With DFT (LDA), we obtain for In2Al2PAs3 in Cmmm (at 8 GPa) an electronic DOS in a window of about ±0.2 eV centered on the Fermi energy of 0.440 states/eV per atom.
With DFT (LDA), we obtain for Fe2CoNi3 in P2/m an electronic DOS in a window of about ±0.2 eV centered on the Fermi energy of 0.845 states/eV per atom, a spin polarization around the Fermi energy of -45.29 % and a highest spin magnetic moment among all atomic sites of 2.463 μB.
Calculations on orthorhombic MnCrV6 in Cmmm, orthorhombic (pressure: 5 GPa) with vdW-DF2 yield an electronic DOS in a window of about ±0.2 eV centered on the Fermi energy of 1.185 states/eV per atom.
Calculations on cubic Ga6Mg2N in Fm-3m, cubic with rMS-RPBEl (remark: doubtful) yield an electronic DOS in a window of about ±0.2 eV centered on the Fermi energy of 0.334 states/eV per atom.
Calculations on hexagonal NiZrSi in P63mc, hexagonal with DFT-PBEsol yield an electronic DOS in a window of about ±0.2 eV centered on the Fermi energy of 0.265 states/eV per atom.
Calculations on trigonal SnGa2Ir2 in P-3m1, trigonal with DFT (LDA) yield an electronic DOS in a window of about ±0.2 eV centered on the Fermi energy of 0.511 states/eV per atom.
With DFT-PBEsol, we obtain for Ta3Ag2 in I4/mmm an electronic DOS in a window of about ±0.2 eV centered on the Fermi energy of 0.600 states/eV per atom, a Voigt–Reuss–Hill shear modulus of 74.04 GPa, a Young's modulus E in the Hill approximation of 195.5 GPa, an elastic constant C11 of 248.1 GPa, an elastic constant C12 of 170.0 GPa and an elastic constant C13 of 137.2 GPa.
With DFT-PBEsol, we obtain for Pd3Cu2In2 in C2/m an electronic DOS in a window of about ±0.2 eV centered on the Fermi energy of 0.356 states/eV per atom.
Calculations on tetragonal GaCoSc2 in P4/mmm, tetragonal with DFT-PBEsol yield an electronic DOS in a window of about ±0.2 eV centered on the Fermi energy of 0.533 states/eV per atom, a mean Fermi velocity ⟨vF⟩ of 3.935 10⁵ m/s, a spin polarization around the Fermi energy of 11.76 %, a Voigt–Reuss–Hill shear modulus of 49.64 GPa, a Young's modulus E in the Hill approximation of 128.0 GPa and an elastic constant C11 of 163.2 GPa.
Calculations on tetragonal Al4FeMn3 in P4/mmm, tetragonal (under uniaxial strain of -4.5% in the [001] direction) with DFT-PBEsol yield an electronic DOS in a window of about ±0.2 eV centered on the Fermi energy of 0.889 states/eV per atom, a spin polarization around the Fermi energy of -76.14 %, a highest spin magnetic moment among all atomic sites of 2.022 μB, a magnetocrystalline anisotropy energy (MAE, easy axis positive) of 0.068 meV atom⁻¹, a MCA energy density (+ easy axis, − easy plane) of 0.898 MJ/m³ and a μ_orb of the most magnetic element of 0.046 μB.
Calculations on CoSnH6 in R-3 with DFT-r2SCAN yield an electronic DOS in a window of about ±0.2 eV centered on the Fermi energy of 0.144 states/eV per atom, a Voigt–Reuss–Hill shear modulus of 33.90 GPa, a Young's modulus E in the Hill approximation of 79.89 GPa, an elastic constant C11 of 82.65 GPa, an elastic constant C12 of 5.09 GPa and an elastic constant C13 of 20.47 GPa.
With vdW-DF3-opt1, we obtain for orthorhombic ordered TiI1.5Br1.5 in Amm2, orthorhombic an electronic DOS in a window of about ±0.2 eV centered on the Fermi energy of 0.780 states/eV per atom.
With DFT-PBEsol, we obtain for YFeNi4 in F-43m an electronic DOS in a window of about ±0.2 eV centered on the Fermi energy of 1.168 states/eV per atom, a spin polarization around the Fermi energy of -73.50 % and a highest spin magnetic moment among all atomic sites of 3.004 μB.
With DFT-PBEsol, we obtain for full-Heusler PbPd2Sc an electronic DOS in a window of about ±0.2 eV centered on the Fermi energy of 0.485 states/eV per atom and a mean Fermi velocity ⟨vF⟩ of 5.286 10⁵ m/s.
Calculations on AgCu2Al4 in R-3m (at 8 GPa) with OFR2 yield an electronic DOS in a window of about ±0.2 eV centered on the Fermi energy of 0.267 states/eV per atom.
With DFT-PBEsol, we obtain for NbW2Mo4 in C2/m (at 12 GPa) an electronic DOS in a window of about ±0.2 eV centered on the Fermi energy of 0.486 states/eV per atom.
Calculations on monoclinic Al4CoNb2 in Cm, monoclinic with DFT-r2SCAN yield an electronic DOS in a window of about ±0.2 eV centered on the Fermi energy of 0.401 states/eV per atom, a spin polarization around the Fermi energy of -3.20 % and a highest spin magnetic moment among all atomic sites of 1.496 μB.
With DFT-r2SCAN, we obtain for monoclinic Nb3ScYC4 in Cm, monoclinic ((001) plane strained biaxially by -2.4%) an electronic DOS in a window of about ±0.2 eV centered on the Fermi energy of 0.297 states/eV per atom, a ΔE vs. the undeformed cell of 22.91 meV atom⁻¹ and a direction-averaged in-plane stress σip (positive for tension) of -11.67 GPa.
Calculations on RuOCl2 in Immm with optB88-vdW yield an electronic DOS in a window of about ±0.2 eV centered on the Fermi energy of 0.261 states/eV per atom and a mean Fermi velocity ⟨vF⟩ of 6.837 10⁵ m/s.
With r2SCAN+rVV10, we obtain for tetragonal Sn2RhNiLa in P4/nmm, tetragonal ((001) plane strained biaxially by -4.5%) (remark: doubtful) an electronic DOS in a window of about ±0.2 eV centered on the Fermi energy of 0.496 states/eV per atom.
With DFT (LDA), we obtain for Sc4Ru in I4/m (on the lattice of Sc4Co) an electronic DOS in a window of about ±0.2 eV centered on the Fermi energy of 1.111 states/eV per atom.
With MS-PBEl, we obtain for cubic MoNbBa2O6 in Fm-3m, cubic (pressure: 10 GPa) (remark: not the ground state; doubtful: the cell isn't fully relaxed) an electronic DOS in a window of about ±0.2 eV centered on the Fermi energy of 0.321 states/eV per atom, a spin polarization around the Fermi energy of 41.36 % and a highest spin magnetic moment among all atomic sites of 1.339 μB.
Calculations on tetragonal Ni3IrZr2Si4 in P-4m2, tetragonal with DFT-PBEsol yield an electronic DOS in a window of about ±0.2 eV centered on the Fermi energy of 0.404 states/eV per atom.
With DFT-PBEsol, we obtain for tetragonal Ni4HfS4 in I-42m, tetragonal ((110) plane strained biaxially by -0.5%) an electronic DOS in a window of about ±0.2 eV centered on the Fermi energy of 0.808 states/eV per atom, a ΔE vs. the undeformed cell of 0.361 meV atom⁻¹ and a direction-averaged in-plane stress σip (positive for tension) of -0.733 GPa.